First-principles data

| formula | system | method | remark | result |
|---|---|---|---|---|
| amorphous In-Ga-Zn oxide (In:Ga:Zn = 5:1:6) | O atom (bonded to 4 Zn; 2.91 Å from the defect) at an O vacancy with one H 2.5 Å away (charge -1; as H on metal; the missing O was bonded to 2 In and 2 Zn; the metals nearest to the vacant site are In at 1.6 Å, In at 1.9 Å, In at 2.5 Å, Zn at 2.5 Å and Zn at 2.8 Å) | r2SCAN | not checked against measurements; a learned potential made the glass; it may ionize in a larger cell; metals trap two of the electrons, and in HSE06 such forms are almost never as stable as charge +1; includes a lasting rearrangement of the glass; without the cell's charged background, about 0.2 eV higher per unit of positive charge; with the core hole its sign may differ | O 1s XPS binding energy shift (initial-state approximation) referenced to the mean of all O sites in the defect-free film 0.03 eV; defect-induced initial-state shift in the O 1s binding energy of the same atom 0.16 eV |
| gaseous BH(OEt) | name: ethoxohydridoboron | binary-encounter-Bethe (BEB) theory on G0W0 levels//ωB97X-D3(BJ) | this method missed its lab check | total electron ionization (EI) cross-section maximum 9.67 Å² |
| Si | complex of carbon on a lattice site and gold on a lattice site (CSi–AuSi), in its lowest form at each charge | r2SCAN | the spin is unsure | E(-1/0) - E<sub>VBM</sub> 0.42 eV; pressure coefficient of the energy separation from the VBM up to the (0/-1) level 2 meV/GPa; shift per unit pressure of the (0/-1) trap depth measured from the conduction band edge, E<sub>C</sub> − E<sub>T</sub> -19 meV/GPa |
| single W atom adsorbed at a close-packed step of Nb(110) | - | PBEsol | the adatom is metastable, as it's lower once it enters or rearranges the surface | energy change on moving from the terrace to the foot of the step -1.353 eV |
| aluminum nitride AlN | zinc atom occupying an aluminum lattice site (ZnAl), charge 0, spin 1/2, about C3v symmetry, nucleus: Al with 4 N at 1.89 to 1.90 Å, 4.91 Å from the atom with the most spin, mean of 3 alike | DD-PBE0 on HSE06 geometries | - | e²qQ/h of ²⁷Al 1.18 MHz; net spin within the atom's Voronoi cell 0.003 electrons |
| amorphous 2:1:3 indium-gallium-zinc oxide | O atom (neighbours In at 2.12 Å (which has 6 O), In at 2.13 Å (6 O), In at 2.21 Å (6 O), In at 2.26 Å (6 O)), defect-free, quenched sample 7, 1 eV broadening, energy scale calibrated to ZnO's measured peak | LAK with a full core hole on r²SCAN geometries | such values missed their lab check; a learned potential made the glass | E<sub>onset</sub> (O K-edge, σ = 0.25 Mb) 531.78 eV; O K-edge XAS centroid (528–548 eV) 538.09 eV; oxygen K-edge absorption peak energy (1st of 3 peaks) 533.7 eV; O K-edge NEXAFS peak energy (2nd peak out of 3) 537.9 eV; O K-edge XANES peak position (peak 3 of 3) 540.4 eV |
| gaseous Al(tBu)Cl2 | name: (tert-butyl)dichloroaluminium | G0W0@ωB97X-D3(BJ)//ωB97X-D3(BJ) | not checked against measurements | binding energy of the occupied level numbered 2 from the HOMO, degenerate sets counted once 11.8 eV; binding energy of the occupied level numbered 3 from the HOMO, degenerate sets counted once 12.1 eV; binding energy of the occupied level numbered 4 from the HOMO, degenerate sets counted once 12.2 eV; binding energy of the occupied level numbered 5 from the HOMO, degenerate sets counted once 12.5 eV; binding energy of the occupied level numbered 6 from the HOMO, degenerate sets counted once 13.3 eV; binding energy of the occupied level numbered 7 from the HOMO, degenerate sets counted once 13.5 eV |
| vacant indium site near the boundary between the Al<sub>2</sub>O<sub>3</sub> overlayer and arsenic-terminated In<sub>0.5</sub>Ga<sub>0.5</sub>As(001) | 5.4 Å into the In0.5Ga0.5As from interface 2, the lower As-terminated (001) face of In0.5Ga0.5As against Al2O3, at a site bonded to 4 As | HSE06 | one site in one model; one charge is only metastable; this method missed its lab check | vertical trap level above E<sub>V</sub> of In<sub>0.5</sub>Ga<sub>0.5</sub>As, charge state -2 → -3 1.15 eV; E(q = -3, geometry of q = -2) − E(q = -3, relaxed geometry) 0.41 eV; vertical trap level above E<sub>V</sub> of In<sub>0.5</sub>Ga<sub>0.5</sub>As, charge state -3 → -2 0.46 eV; E(q = -2, geometry of q = -3) − E(q = -2, relaxed geometry) 0.27 eV; mass-weighted atomic displacement on charge capture or emission, ΔQ (-2/-3) 5.6 amu^½ Å |
| HfO<sub>2</sub>(-111) (monoclinic, clean surface) | recoil ejection of Hf from the surface, kick 25° from the outward normal at a random open azimuth to the Hf atom, which has 6 Hf-O bonds to the surface and lies 0.91 Å below the highest atom, 1.31 nm² cell at 0 K, one trajectory after a recoil of 28.91 eV, the departing fragment being the kicked atoms with any ligands that hung on them, less any that have broken away | r²SCAN molecular dynamics | may be off, as the trajectory didn't conserve energy well | sphere-projected magnetic moment of the leaving fragment at 94.41 fs 0.00 Bohr magnetons; sphere-projected magnetic moment of the leaving fragment at 120 fs 0.00 Bohr magnetons; sphere-projected magnetic moment of the leaving fragment at 152.74 fs 0.00 Bohr magnetons; sphere-projected magnetic moment of the leaving fragment at 186.73 fs 0.00 Bohr magnetons; sphere-projected magnetic moment of the leaving fragment at 218.57 fs 0.00 Bohr magnetons; sphere-projected magnetic moment of the leaving fragment at 260.73 fs 0.00 Bohr magnetons |
| Mn_2 on bare wz-ZnO(10-10) | lowest form found, unreacted with the surface | PBEsol | the same calculation in r2SCAN+rVV10 missed its lab check; the intact adatom is only metastable | energy gain per atom on clustering of isolated adatoms (positive if clustering is favorable) 0.29 eV; energy required to detach a single atom from the cluster onto the bare surface as an isolated adatom 0.58 eV |
| non-crystalline In-Ga oxide of metal composition In:Ga = 1:1 | O atom (neighbours Ga at 1.84 Å (which has 4 O), In at 2.09 Å (4 O), In at 2.15 Å (6 O); 3.58 Å from the defect) at an O vacancy holding one H (charge -1; as H on metal; the missing O was bonded to 4 In; nearest metals In at 2.0 Å, In at 2.1 Å, In at 2.3 Å, In at 2.4 Å and In at 3.8 Å) | LAK ΔSCF on r²SCAN geometries | not checked against measurements; a learned potential made the glass; it may ionize in a larger cell; metals trap two of the electrons, and in HSE06 such forms are almost never as stable as charge +1; without the cell's charged background, about 0.2 eV higher per unit of positive charge | ΔE<sub>B</sub>(O 1s) with respect to the pristine-film O average 0.10 eV |
| TiCl<sub>4</sub> adsorbate on the aluminum-terminated (110) face of Al<sub>3</sub>Ti already covered by 17.1 additional aluminum atoms per square nanometer | 1.4 nm² cell | rev-vdW-DF2 | this method missed its lab check on clean surfaces; includes a transfer of charge that depends on the cell, and is probably overstated | E<sub>ads</sub> (negative if bound) -0.56 eV |
| dissociation step *Al(CH<sub>3</sub>)<sub>2</sub>F → *Al(CH<sub>3</sub>)F + *CH<sub>3</sub> on the (111) facet of Pt | - | optB88-vdW//rev-vdW-DF2 | the same calculation in rev-vdW-DF2 missed its lab check; further bonds break past the saddle | transition-state level on the energy profile, with the gas-phase reactant as zero -2.25 eV |
| non-crystalline In-Zn oxide of metal composition In:Zn = 5:1 | In atom (bonded to 5 O; to 4 O without the defect; 2.68 Å from the defect) at interstitial H (charge -1; as a hydroxyl; nearest metals Zn at 2.3 Å, Zn at 2.6 Å, In at 2.7 Å, In at 2.7 Å and In at 3.0 Å) | r2SCAN | not checked against measurements; a learned potential made the glass; it may ionize in a larger cell; metals trap two of the electrons, and in HSE06 such forms are almost never as stable as charge +1; includes a lasting rearrangement of the glass; without the cell's charged background, about 0.2 eV higher per unit of positive charge; with the core hole its sign may differ | In 1s XPS binding energy shift (initial-state approximation) referenced to the mean of all In sites in the defect-free film 0.08 eV; defect-induced initial-state shift in the In 1s binding energy of the same atom 0.11 eV |
| reaction Al(CH3CH(CH2)CH3)3Cl* + Cu* → Al(CH3CH(CH2)CH3)2Cl* + Cu(CH3CH(CH2)CH3)* on Al/Cu-terminated η2-CuAl(001) (axes b < c < a) | - | harmonic transition-state theory on r²SCAN+rVV10//rev-vdW-DF2 | the same calculation in rev-vdW-DF2 missed its lab check on barriers; only an estimate, as no saddle converged | log10 of the forward rate constant in s⁻¹ at 200 °C, per site at unit coverages 7.0; log10 of the forward rate constant in s⁻¹ at 300 °C, per site at unit coverages 8.1; log10 of the forward rate constant in s⁻¹ at 400 °C, per site at unit coverages 8.9; log10 of the reverse rate constant in s⁻¹ at 300 °C, per site at unit coverages -1.7 |
| non-crystalline In-Ga oxide of metal composition In:Ga = 1:5 | Ga atom (with a share of the trapped electrons; neighbours O at 1.86, 1.89 and 1.91 Å; nearest metal Ga at 2.38 Å; 1.63 Å from the defect) at an O vacancy holding one H (charge -1; as H on metal; the missing O was bonded to 1 In and 2 Ga; nearest metals Ga at 1.4 Å, Ga at 1.6 Å, In at 2.4 Å, Ga at 2.8 Å and Ga at 3.4 Å) | r2SCAN | such values missed their lab check; a learned potential made the glass; metals trap two of the electrons, and in HSE06 such forms are almost never as stable as charge +1; the sign means little, as η is near 1 | quadrupole interaction constant C_Q of the ⁷¹Ga nucleus -18.3 MHz; η (EFG) 0.97 |